First-principles data

According to r2SCAN+rVV10, Pu2Rb2S6Ti [C2/m] has an energy above hull of 59 meV/atom, a cohesive energy of 4.75 eV/atom, a density of 4.87 g/cm³ and a formation energy with spin-orbit coupling of -1.794 eV/atom.

According to r²SCAN, Co13Ga3 [Amm2] has a plasma frequency of 4.19 eV, a rms Fermi velocity of 4.13 ×10⁵ m/s, a resistivity times mean free path of 15.5 ×10⁻¹⁶ Ω m², a lowest plasma frequency of 3.88 eV, a highest plasma frequency of 4.35 eV and a resistivity times mean free path along best axis of 13.3 ×10⁻¹⁶ Ω m².

At the r²SCAN level, Nd3Ni6Si2 [Im-3m] shows an energy of formation of -0.52 eV per atom.

At the r²SCAN level, Rb2CdP2O7 [P21/c] shows an electron density of states mass of 0.55 m_e, an effective density of conduction states at 300 K of 1e+19 per cm³, a distance to the next conduction band of 0.23 eV, a hole mass of 16 m_e, a hole density of states mass of 14 m_e and an effective density of valence states at 300 K of 1.3e+21 per cm³.

At the r²SCAN level, GaInMg14 [P4/mmm] shows an electrons per atom (filled shells, In 5s) of 1.7, a band centre from the Fermi level (filled shells, In 5s) of -5.73 eV, an electrons per atom (filled shells, In 5p) of 3.7, a band centre from the Fermi level (filled shells, In 5p) of -2.61 eV, an electrons per atom (filled shells, Ga 4s) of 1.8 and a band centre from the Fermi level (filled shells, Ga 4s) of -6.03 eV.

At the r²SCAN level, Ni3CuN [Pm-3m] (remark: metallic, and in good metals electrons carry most of the heat) shows a bulk over shear modulus of 2.71, a longitudinal sound speed of 6.28 km/s, a transverse sound speed of 3.12 km/s, a mean sound speed of 3.50 km/s, a Debye temperature of 481 K and a minimum lattice thermal conductivity of 1.5 W/(m K).

According to r²SCAN, IrMgSiZn [P-3m1] has a mean interband ε2 from 800 to 2500 nm of 11.

At the r2SCAN+rVV10 level, CaMnSrTe3 [Cmcm] (remark: elastically unstable) shows a density of 4.92 g/cm³.